Task: estimate the revPBE result for the point defect Fe_Co in Co2NiSi6 (P-3m1, no. 164) (with 25% iron).
Answer: N(E) within ~0.4 eV of E_F 0.321 states/eV per atom

Task: estimate the PBEsol result for the point defect O_i^0 in A15 Mo3Os (Pm-3n, no. 223) (cell size N_atoms = 32).
Answer: N(E) within ~0.4 eV of E_F 0.891 states/eV per atom

Q: What does optB88-vdW give for the point defect Zn_In in InAl3N3As (P3m1, no. 156) (+3% biaxial strain in the (0001) plane (indexed on the ordered cell), 1 in 4) (remark: doubtful)?
A: The N(E) within ~0.4 eV of E_F is 0.076 states/eV per atom.

Q: What does optB88-vdW give for Hf4S2Se3Te3 (P3m1, no. 156)?
A: The N(E) within ~0.4 eV of E_F is 0.200 states/eV per atom.

Task: estimate the PBEsol result for Na2FeCdAs2 (P-4m2, no. 115).
Answer: N(E) within ~0.4 eV of E_F 0.665 states/eV per atom, electron spin polarization in an energy window around E_F -64.23 % and largest local spin magnetic moment μ_spin 2.907 μ_B

Q: What does PBEsol give for the point defect V_Si^0 (next to 2 Ge, 3 Si and 5 W) in W2MoGe2Si4 (Cm, no. 8) (cell size N_atoms = 27)?
A: The N(E) within ~0.4 eV of E_F is 0.350 states/eV per atom.

Task: estimate the PBE result for Zn substituting for Ge in LaCu2Ge2 (I4/mmm) (1 in 10).
Answer: N(E) within ~0.4 eV of E_F 0.335 states/eV per atom

Q: What does PBEsol give for the point defect Ti_Al^0 (next to 8 Al, 2 Mo and 2 Ti) in Ti3MoAl8 (Amm2, no. 38) (cell size N_atoms = 36)?
A: The N(E) within ~0.4 eV of E_F is 0.562 states/eV per atom.

Q: What does LDA give for HfWO4 (Pc) (remark: doubtful: the average over energy may be far from the value at the Fermi level itself, and can even change the other way)?
A: The N(E) within ~0.4 eV of E_F is 0.364 states/eV per atom.

Q: What does PBE give for Sn2GeC (P-4m2, no. 115)?
A: The N(E) within ~0.4 eV of E_F is 0.214 states/eV per atom and the mixing enthalpy with respect to F-43m SnC and F-43m SnGe is 243.8 meV atom⁻¹.

Task: estimate the r2SCAN result for the point defect V_Si^0 in NiSi (Pmmn, no. 59) (cell size N_atoms = 32).
Answer: N(E) within ~0.4 eV of E_F 0.212 states/eV per atom

Q: What does r²SCAN+SOC give for the point defect Hg_Al in ThAl4C4 (I4/m, no. 87) (1/12 substitution)?
A: The N(E) within ~0.4 eV of E_F is 0.267 states/eV per atom.

Q: What does PBEsol give for ordered Hf0.25Ti0.75N (Cmmm, no. 65)?
A: The N(E) within ~0.4 eV of E_F is 0.401 states/eV per atom.

Task: estimate the PBEsol result for the point defect Fe_Nb in NbMoSe3Te (P3m1, no. 156) (1/4 substitution).
Answer: N(E) within ~0.4 eV of E_F 0.276 states/eV per atom

Task: estimate the PBE result for the point defect P_N (next to 2 Nb and 4 Ta) in ordered Ta0.5Nb0.5N (Pmm2, no. 25) (1/16 substitution).
Answer: N(E) within ~0.4 eV of E_F 0.105 states/eV per atom

Task: estimate the PBEsol result for the (100) surface of TiGeSi (Fdd2, no. 43) (6.1 Å thick film).
Answer: N(E) within ~0.4 eV of E_F 0.786 states/eV per atom